First-principles data

formula, symmetry, functional, result
PdNiLa2Sb2, No. 187, r2SCAN meta-GGA, n(Pd 4d) per atom summed over filled states 9.3; barycentre of the filled part of the Pd 4d band referenced to the Fermi energy -3.46 eV; n(Sb 5s) per atom summed over filled states 1.5; barycentre of the filled part of the Sb 5s band referenced to the Fermi energy -9.96 eV; n(Sb 5p) per atom summed over filled states 3.7; barycentre of the filled part of the Sb 5p band referenced to the Fermi energy -3.13 eV
BiO2, No. 160, r2SCAN meta-GGA, n(Bi 6s) per atom summed over filled states 1.5; barycentre of the filled part of the Bi 6s band referenced to the Fermi energy -8.94 eV; n(Bi 6p) per atom summed over filled states 1.2; barycentre of the filled part of the Bi 6p band referenced to the Fermi energy -4.53 eV; n(O 2p) per atom summed over filled states 4.9; barycentre of the filled part of the O 2p band referenced to the Fermi energy -3.07 eV
Mn8MoZr3, No. 1, r2SCAN meta-GGA, n(Zr 4d) per atom summed over filled states 3.2; barycentre of the filled part of the Zr 4d band referenced to the Fermi energy -1.81 eV; n(Mo 4d) per atom summed over filled states 5.5; barycentre of the filled part of the Mo 4d band referenced to the Fermi energy -1.60 eV; n(Mn 3d) per atom summed over filled states 5.6; barycentre of the filled part of the Mn 3d band referenced to the Fermi energy -2.83 eV
Zn4PdRh3, No. 123, r2SCAN meta-GGA, n(Rh 4d) per atom summed over filled states 8.7; barycentre of the filled part of the Rh 4d band referenced to the Fermi energy -1.96 eV; n(Pd 4d) per atom summed over filled states 9.6; barycentre of the filled part of the Pd 4d band referenced to the Fermi energy -3.04 eV; n(Zn 3d) per atom summed over filled states 10; barycentre of the filled part of the Zn 3d band referenced to the Fermi energy -6.84 eV